{"formula": "single Zr adatom on bare CoSi2(111), ending in a Si-Co-Si trilayer", "xc": "r2SCAN+rVV10", "remark": "this method missed its lab check on metal adatoms", "ΔE_ads from the free atom (negative = exothermic) [eV]": -7.626}
{"formula": "isolated Co adatom on Ta(110) with 25% Ni in the top layer", "xc": "RPBE", "remark": "the same calculation in r2SCAN+rVV10 missed its lab check on metal adatoms; a lower site may have been missed; the adatom is metastable, as it's lower once it enters or rearranges the surface; the adatom is partly embedded, or the surface buckles under it; functionals disagree on its spin; the added element's arrangement is assumed", "ΔE_ads from the free atom (negative = exothermic) [eV]": -4.096}
{"formula": "Au/MgO(100) (single adatom, bare surface)", "xc": "r2SCAN+rVV10", "remark": "this method missed its lab check on metal adatoms", "ΔE_ads from the free atom (negative = exothermic) [eV]": -1.343}
{"formula": "one adsorbed H atom on an Nb(100) substrate", "xc": "r2SCAN+rVV10", "remark": "not checked against measurements", "ΔE_ads from the free atom (negative = exothermic) [eV]": -3.100}